Computed values

1. bixbyite In$_{2}$O$_{3}$ [Ia$\bar{3}$], complex formed by a Mo dopant on an In site and a Ga dopant on an In site, charge +1, spin 1, on the In site with 6 O at a mean 2.18 Å and the In site with 6 O at a mean 2.19 Å, about C1 symmetry, nucleus: In with 6 O at 2.16 to 2.27 Å, 3.38 Å from the atom with the most spin: DD-PBE0 on HSE06 geometries e²Qq/h of ¹¹⁵In 179 MHz, spin density integrated over the atom's Voronoi cell 0.010 electrons
2. amorphous In-Zn oxide (In:Zn = 1:2), O atom (bonded to 1 In and 3 Zn; 3.94 Å from the defect) at an O vacancy holding two H (charge +2; as one H on metal and a hydroxyl; the missing O was bonded to 2 In and 2 Zn; nearest metals In at 2.1 Å, Zn at 2.1 Å, Zn at 2.4 Å, In at 2.8 Å and Zn at 3.0 Å): LAK on r²SCAN geometries (remark: such values missed their lab check; a learned potential made the glass) ¹⁷O quadrupole coupling C_Q (eQV_zz/h) 2.77 MHz
3. wurtzite GaN [P6$_{3}$mc], complex formed by a N vacancy and an In dopant on a Ga site, charge +2, spin 1/2, about Cs symmetry, nucleus: Ga with 4 N at 1.94 to 1.95 Å, 3.29 Å from the atom with the most spin, mean of 2 alike: r²SCAN on HSE06 geometries (remark: the sign means little, as η is near 1) e²qQ/h for ⁶⁹Ga 5.14 MHz
4. monoclinic HfO$_{2}$ [P2$_{1}$/c], complex formed by a S dopant on an O site and a Mg dopant on a Hf site, charge +1, spin 1/2, on the O site with 3 Hf at a mean 2.08 Å, about C1 symmetry, nucleus: O with 3 Hf at 2.10 to 2.18 Å and 1 Mg at 2.13 Å, 2.92 Å from the atom with the most spin: r²SCAN on HSE06 geometries (remark: this charge is never the stable one; the sign means little, as η is near 1) C$_{Q}$(¹⁷O) 1.14 MHz
5. surface reaction HCOOH* → HCO* + OH* on Rh(111) precovered with 1.9 (EtCp)/nm², supercell area of 1.57 nm²: harmonic transition-state theory on RPBE//rev-vdW-DF2 (remark: the reactant is unbound in this method, so this means little) log10 k$_{fwd}$ (s⁻¹) at 200 °C 9.5, log10 k$_{fwd}$ (s⁻¹) at 300 °C 10.0, log10 k$_{fwd}$ (s⁻¹) at 400 °C 10.4
6. interstitial O$_{2}$ in an amorphous In–Ga–Zn oxide with atomic ratio In:Ga:Zn = 2:1:2, next to a void, where at charge 0 it settles as molecular O$_{2}$ in the triplet state, both O atoms lacking bonds to metal cations: DD-PBE0 (remark: a learned potential made the glass; not checked against measurements, and a related check on crystals missed; one site in one model; includes a lasting rearrangement of the glass) U_eff -0.65 eV
7. gaseous ScCl2(NHtBu), name: (tert-butylamido)dichloroscandium: binary-encounter-Bethe (BEB) theory on G0W0 levels//ωB97X-D3(BJ) (remark: not checked against measurements) σ$_{ion}$ (total, electron impact, 70 eV) 24.5 Å², σ$_{ion}$ (total, electron impact, 100 eV) 23.7 Å², σ$_{ion}$ (total, electron impact, 200 eV) 18.6 Å², σ$_{ion}$ (total, electron impact, 500 eV) 10.8 Å², σ$_{ion}$ (total, electron impact, 1000 eV) 6.52 Å²
8. bare W(110) surface, ordered monolayer of the phosphonic acid C6H2F5O3P (R-PO(OH)2 → RPO3H* + ½ H2, R = pentafluorophenyl), 4.04 × 10¹⁴ molecules/cm², 2 per cell: rev-vdW-DF2 average number of bonds to the surface 3 per molecule, bond length ⟨r(O_mol–W_surf)⟩ 2.27 angstrom